At the mBEEF level, HfNb<sub>2</sub>N [P4/nmm] (remark: doubtful: it includes the strain energy of another functional's geometry) shows an E<sub>form</sub> of -0.85 eV/atom.